crystal  symmetry  case  theory  result
ordered GaTe0.5S0.5  #186  -  vdW-DF3-opt1  min. optical phonon freq. at Γ (imag. as negative) 18.42 cm^-1
In2ZrF6  P-3m1  -  DFT (LDA)  min. optical phonon freq. at Γ (imag. as negative) 30.55 cm^-1
LiNaH4O2BrI  #6  pressure: 8 GPa  DFT (r2SCAN)  min. optical phonon freq. at Γ (imag. as negative) 89.49 cm^-1; mean clamped-ion dielectric constant 3.118; polarization-averaged long-wavelength refractive index 1.766
InHgPTe  #160  -  DFT (r2SCAN)  min. optical phonon freq. at Γ (imag. as negative) 27.08 cm^-1
Ga2NSb  #26  uniaxial ε_[100] = +2.4%, ε⊥ = 0  DFT-PBEsol  min. optical phonon freq. at Γ (imag. as negative) 39.86 cm^-1
GaNb5  #10  uniaxial strain ∥ [100]: +0.75%  MACE-MPA-0 (machine-learned potential)  min. optical phonon freq. at Γ (imag. as negative) 87.50 cm^-1
Ni2TiGe  #194  -  MACE-MPA-0 (machine-learned potential)  min. optical phonon freq. at Γ (imag. as negative) 86.39 cm^-1
Zn10PtPd  #12  -  PET-OMat-S (machine-learned potential)  min. optical phonon freq. at Γ (imag. as negative) 37.68 cm^-1
NbMoPd  P4/nmm  -2% biaxial strain in the (001) plane  CHGNet 0.3.0 (machine-learned potential)  min. optical phonon freq. at Γ (imag. as negative) 58.90 cm^-1
PbSn2Si  #5  with the lattice vectors of Sn2GeSi  DFT-PBEsol  min. optical phonon freq. at Γ (imag. as negative) -43.20 cm^-1
beta-cristobalite SiO2  #122  under biaxial strain of +4.5% in the (110) plane  DFT (r2SCAN)  min. optical phonon freq. at Γ (imag. as negative) 100.5 cm^-1
Ta2Se3  #11  -  PET-OMat-S (machine-learned potential)  min. optical phonon freq. at Γ (imag. as negative) 65.56 cm^-1